Calculated properties

a free-standing (100) film of 6 cation layers cut from polar orthorhombic (Pca21) HfO2, polar axis c, 1×2 cell, bare, doped with 2 Nd for Hf and 1 O vacancy per 51 Å² cell, dopants in the middle layers
functional: r²SCAN on r²SCAN+rVV10 geometries
remark: not checked against measurements; the doped film is only metastable; includes a rearrangement of a face
solution energy (taking up hexagonal Nd2O3 and giving off monoclinic HfO2): 0.844 eV per Nd
magnitude of the change on doping in the vacuum-level step: 0.77 eV